Simulation summary

[PBEsol ΔSCF on r²SCAN+rVV10 geometries] O(2×2)/Ru(0001) surface with hcp-site O at 1/4 ML coverage, C atom (bonded to 2 H and 2 C; one of 2 alike) of intact adsorbed (benzene)(1,3-cyclohexadiene)ruthenium, surface coverage 0.99 nm⁻² (remark: not checked against measurements; the hole is probably overscreened in this small cell): core-level C 1s binding-energy shift (relative to C bonded to 2 H and 2 C in gaseous Ru(C6H6)(chd), after adding the adsorbate-free surface's work function) = -0.24 eV
[scalar-relativistic ωB97M-V] pair of neutral Ne and Mn atoms in vacuum, lowest electronic state found, head-on collision, vs. center-of-mass energy (remark: not checked against measurements): r_min(E = 1 eV) = 2.002 Å, r_min(E = 3 eV) = 1.652 Å, r_min(E = 10 eV) = 1.358 Å, r_min(E = 30 eV) = 1.101 Å, r_min(E = 100 eV) = 0.820 Å, r_min(E = 300 eV) = 0.588 Å
[DFT-r2SCAN] amorphous In-Ga-Zn-O (In:Ga:Zn = 2:3:1), Zn atom (bonded to 4 O; 3.53 Å from the defect) at an O vacancy (charge 0; the missing O was bonded to 1 In and 3 Ga; nearest metals In at 1.8 Å, Ga at 2.0 Å, Ga at 2.3 Å, Ga at 2.3 Å and Zn at 3.5 Å) (remark: such values missed their lab check; a learned potential made the glass): C_Q (e²qQ/h) of ⁶⁷Zn = 23.6 MHz, quadrupole asymmetry parameter η = 0.34
[PBEsol on r²SCAN+rVV10 geometries] anatase TiO2 supercell of 8 formula units with 1 La and 1 Sb substituting for Ti, lowest in energy of the arrangements tried, cell shape and volume relaxed, space group P1, parent anatase cell axes with a ≤ b (remark: not checked against measurements): avg. Sb Born effective charge (BEC, aa component) = 5.67 e, mean Born effective charge Z*_bb of Sb = 5.88 e, average Born effective charge of Sb along the c axis = 5.09 e, avg. O Born effective charge (BEC, aa component) = -2.81 e, mean Born effective charge Z*_bb of O = -2.80 e, average Born effective charge of O along the c axis = -2.52 e
[LAK on r²SCAN geometries] a-InGaZnO4 (cooling rate 3 K/ps), In atom (bonded to 6 O; 2.75 Å from the defect) at interstitial H (charge +1; as a hydroxyl; nearest metals Zn at 2.6 Å, Ga at 2.6 Å, Zn at 2.7 Å, In at 2.8 Å and In at 3.2 Å) (remark: such values missed their lab check, which had only other elements; a learned potential made the glass; includes a lasting rearrangement of the glass): QCC C_Q for In-115 = 206 MHz
[optB88-vdW//rev-vdW-DF2] ZnF on the (110) surface of molybdenum (remark: the same calculation in rev-vdW-DF2 missed its lab check; some starts fell apart, so it may be short-lived): formation energy (reference species: Zn(s), HF(g), H2(g)) = -1.47 eV
[RPBE] Rh_5 cluster adsorbed on Ir(111), lowest-lying isomer found, unreacted with the support (remark: the same calculation in r2SCAN+rVV10 missed its lab check; its magnetic state differs between methods): binding energy per atom relative to isolated adatoms (positive = bound) = 0.44 eV, E/atom above the bulk metal = 0.57 eV, cohesive energy per atom of the adsorbed cluster, including its bonding to the surface, vs. free atoms (positive = bound) = 4.42 eV, energy cost of dividing into two surface-bound clusters with 3 and 2 atoms = 0.88 eV
[HSE06//r²SCAN+rVV10] rearranged, otherwise clean β-Ga2O3(010) slab with HBr adsorbed at an areal density of 10.2 nm⁻², 1.37 nm^2 surface supercell (remark: a rebuilt layer, which a real surface needn't reach): VBM of the upper half of the slab vs. vacuum = -8.09 eV, LUMO level of the upper half of the slab relative to vacuum = -3.94 eV
[LAK + Landauer transport] (110)-twinned MnP-type NiSi with Si replaced by Ni at the twin boundary, solute coverage 2.94 atoms/nm² (remark: the same calculation in r2SCAN missed its lab check on pure metals' clean boundaries; may not be converged): Δγ_GB (specific resistance change from the clean GB) = 0.42 fΩ m², specific resistance = 1.60 fΩ m², mean probability of electron backscattering at the interface = 49.0 %, Landauer conductance per unit cross-sectional area = 0.3057 ×10¹⁵ S/m²
[LAK on r²SCAN geometries] amorphous In-Ga-Zn oxide (In:Ga:Zn = 4:1:1), O atom (bonded to 3 In and 1 Zn; 3.98 Å from the defect) at an O vacancy (charge +2; the missing O was bonded to 3 In and 1 Ga; nearest metals Ga at 1.6 Å, In at 2.1 Å, In at 2.5 Å, In at 2.8 Å and In at 3.3 Å) (remark: such values missed their lab check; a learned potential made the glass): C_Q (e²qQ/h) of ¹⁷O = 2.14 MHz
[HSE06 ΔSCF on r²SCAN+rVV10 geometries] bare (100)-oriented silicon surface with asymmetric dimers in a primitive (2×2) pattern, N atom (bonded to 2 C and Ta, and to Si of the surface; N-C 1.48 Å, N-Ta 2.47 Å, N-surface Si 1.89 Å) of intact adsorbed Ta(NMe2)5, surface coverage 0.85 nm⁻² (remark: its lab check passed, but had no case like this; partly dissociated, with a bond stretched by over 18%; at best metastable, as a reacted form is lower): N 1s XPS binding energy referred to the vacuum level of the surface before adsorption and calibrated to a single measured peak = 404.80 eV
[transition-state theory on r²SCAN+rVV10] (2×1)-reconstructed Si0.5Ge0.5(100) with each dimer atom capped by one H, butanethiol adsorbed, 1.22 nm² slab cell, gas phase at 10 Pa (remark: not checked against measurements; one random arrangement of the alloy): log10 θ_mol,eq (fractional, non-reactive) at 250 °C = -9.5